Simulation summary

Within r2SCAN, Rh$_{2}$IrSe$_{6}$ (C2/m) is found to have a C$_{11}$ of 232 GPa, a C$_{12}$ of 77.1 GPa, a C$_{13}$ of 75.9 GPa, a C$_{22}$ of 206 GPa, a C$_{23}$ of 71.3 GPa and a C$_{33}$ of 133 GPa.
Within r2SCAN+rVV10, Y$_{6}$AsTe$_{3}$Se$_{2}$ (C2/m) is found to have a C$_{46}$ of 25.6 GPa.
Within r2SCAN, Dy$_{3}$Si$_{2}$O$_{6}$Cl$_{5}$ (C2/m) is found to have a C$_{46}$ of 1.3 GPa.
MnSb4O12 (P1) was studied in r2SCAN+U, where its C$_{11}$ equals 217 GPa, its C$_{12}$ equals 102 GPa, its C$_{13}$ equals 42.0 GPa, its C$_{22}$ equals 261 GPa, its C$_{23}$ equals 52.7 GPa and its C$_{33}$ equals 286 GPa.
Within r2SCAN, BaSrAg$_{2}$In$_{2}$ (P-3m1) is found to have a C$_{11}$ of 66.9 GPa, a C$_{12}$ of 41.3 GPa, a C$_{13}$ of 26.4 GPa, a C$_{33}$ of 34.0 GPa, a C$_{44}$ of 16.8 GPa and a C$_{14}$ of 0.6 GPa.
Within r2SCAN, NaBi3V2O10 (P1) is found to have a C$_{45}$ of 6.2 GPa, a C$_{46}$ of -2.7 GPa and a C$_{56}$ of -8.4 GPa.
Within r2SCAN, Sr2Pd4CuP3 (P-4m2) is found to have a C$_{11}$ of 158 GPa, a C$_{12}$ of 59.1 GPa, a C$_{13}$ of 97.4 GPa, a C$_{33}$ of 157 GPa, a C$_{44}$ of 36.8 GPa and a C$_{66}$ of 24.3 GPa.
Within r2SCAN+U, MnFe$_{3}$(PO$_{4}$)$_{4}$ (Pm) is found to have a C$_{46}$ of 5.2 GPa.
Within r2SCAN+U, Y$_{2}$CoRhO$_{6}$ (P2$_{1}$/c) is found to have a C$_{44}$ of 106 GPa, a C$_{55}$ of 67.6 GPa, a C$_{66}$ of 133 GPa, a C$_{15}$ of 9.5 GPa, a C$_{25}$ of 9.1 GPa and a C$_{35}$ of -23.3 GPa.
Within r2SCAN, CrNi$_{15}$Al$_{4}$ (P4/mmm) is found to have a C$_{11}$ of 281 GPa, a C$_{12}$ of 163 GPa, a C$_{13}$ of 162 GPa, a C$_{33}$ of 280 GPa, a C$_{44}$ of 150 GPa and a C$_{66}$ of 149 GPa.
Within r2SCAN, Y(HSO4)3·H2O (P-1) is found to have a C$_{45}$ of -3.4 GPa, a C$_{46}$ of 0.1 GPa and a C$_{56}$ of 3.9 GPa.
FeCo$_{7}$ (Fm-3m) was studied in r2SCAN, where its C$_{11}$ equals 263 GPa, its C$_{12}$ equals 177 GPa and its C$_{44}$ equals 151 GPa.
Cu$_{2}$CdSiS$_{4}$ (Pmn2$_{1}$) was studied in r2SCAN, where its C$_{44}$ equals 26.0 GPa, its C$_{55}$ equals 27.3 GPa and its C$_{66}$ equals 28.5 GPa.
fresnoite-type Rb$_{2}$V$_{3}$O$_{8}$ was studied in r2SCAN+U, where its C$_{11}$ equals 117 GPa, its C$_{12}$ equals 57.3 GPa, its C$_{13}$ equals 22.0 GPa, its C$_{33}$ equals 32.8 GPa, its C$_{44}$ equals 13.8 GPa and its C$_{66}$ equals 39.2 GPa.
Cr2TiSe4 (C2/m) was studied in r2SCAN, where its C$_{44}$ equals 46.2 GPa, its C$_{55}$ equals 45.1 GPa, its C$_{66}$ equals 44.0 GPa, its C$_{15}$ equals -4.4 GPa, its C$_{25}$ equals 3.4 GPa and its C$_{35}$ equals 12.9 GPa.
MnPd$_{4}$Au (C2/m) was studied in r2SCAN, where its C$_{46}$ equals -21.8 GPa.
Within r2SCAN, Ta$_{5}$Nb$_{2}$Pt (C2/m) is found to have a C$_{46}$ of -3.1 GPa.
C$_{4}$H$_{14}$Al$_{2}$N$_{2}$O$_{10}$P$_{2}$ (P2$_{1}$/c) was studied in r2SCAN+rVV10, where its C$_{11}$ equals 46.6 GPa, its C$_{12}$ equals 32.0 GPa, its C$_{13}$ equals 20.4 GPa, its C$_{22}$ equals 104 GPa, its C$_{23}$ equals 27.6 GPa and its C$_{33}$ equals 91.1 GPa.
LaB (Cmcm) was studied in r2SCAN+rVV10, where its C$_{11}$ equals 108 GPa, its C$_{12}$ equals 29.0 GPa, its C$_{13}$ equals 3.6 GPa, its C$_{22}$ equals 62.7 GPa, its C$_{23}$ equals 12.1 GPa and its C$_{33}$ equals 235 GPa.
Within r2SCAN+rVV10, C$_{10}$H$_{2}$F$_{4}$ (P2$_{1}$/c) is found to have a C$_{11}$ of 26.4 GPa, a C$_{12}$ of 11.1 GPa, a C$_{13}$ of 13.9 GPa, a C$_{22}$ of 20.1 GPa, a C$_{23}$ of 11.6 GPa and a C$_{33}$ of 13.7 GPa.
Within r2SCAN+U, Sr$_{3}$TiMo$_{2}$O$_{9}$ (C2) is found to have a C$_{46}$ of -18.9 GPa.
Ba$_{2}$PdAuIn$_{4}$ (Amm2) was studied in r2SCAN, where its C$_{44}$ equals 16.6 GPa, its C$_{55}$ equals 14.2 GPa and its C$_{66}$ equals 37.6 GPa.
pyroxene CaZnGe$_{2}$O$_{6}$ was studied in r2SCAN, where its C$_{46}$ equals 8.8 GPa.
Zr5Sn3P (P63/mcm) was studied in r2SCAN, where its C$_{11}$ equals 237 GPa, its C$_{12}$ equals 74.0 GPa, its C$_{13}$ equals 66.0 GPa, its C$_{33}$ equals 179 GPa and its C$_{44}$ equals 76.0 GPa.
Within r2SCAN, BaPdIn$_{2}$Sn (I4mm) is found to have a C$_{11}$ of 90.7 GPa, a C$_{12}$ of 27.2 GPa, a C$_{13}$ of 47.8 GPa, a C$_{33}$ of 87.2 GPa, a C$_{44}$ of 26.0 GPa and a C$_{66}$ of 26.5 GPa.
MgZn2O3 (Imm2) was studied in r2SCAN, where its C$_{44}$ equals 72.1 GPa, its C$_{55}$ equals 72.7 GPa and its C$_{66}$ equals 21.0 GPa.
Within r2SCAN, YSc(BO3)2 (R-3) is found to have a C$_{11}$ of 310 GPa, a C$_{12}$ of 127 GPa, a C$_{13}$ of 111 GPa, a C$_{33}$ of 186 GPa, a C$_{44}$ of 69.3 GPa and a C$_{14}$ of 28.9 GPa.
Within r2SCAN+U+rVV10, MoO(HSO4)(SO4) (P21/c) is found to have a C$_{46}$ of 6.7 GPa.
Within r2SCAN, Mn2Hf3S8 (C2/m) is found to have a C$_{11}$ of 88.2 GPa, a C$_{12}$ of 29.9 GPa, a C$_{13}$ of 42.3 GPa, a C$_{22}$ of 135 GPa, a C$_{23}$ of 46.5 GPa and a C$_{33}$ of 132 GPa.
Within r2SCAN, Sc$_{2}$RhZn$_{3}$ (R-3m) is found to have a C$_{11}$ of 173 GPa, a C$_{12}$ of 87.8 GPa, a C$_{13}$ of 81.0 GPa, a C$_{33}$ of 199 GPa, a C$_{44}$ of 68.1 GPa and a C$_{14}$ of 11.6 GPa.
LaNiPdSn$_{2}$ (P4/nmm) was studied in r2SCAN, where its C$_{11}$ equals 157 GPa, its C$_{12}$ equals 52.6 GPa, its C$_{13}$ equals 88.6 GPa, its C$_{33}$ equals 138 GPa, its C$_{44}$ equals 30.2 GPa and its C$_{66}$ equals 31.9 GPa.
Within r2SCAN, Zr$_{6}$RuGa$_{2}$ (P-62m) is found to have a C$_{11}$ of 183 GPa, a C$_{12}$ of 80.5 GPa, a C$_{13}$ of 83.5 GPa, a C$_{33}$ of 169 GPa and a C$_{44}$ of 58.0 GPa.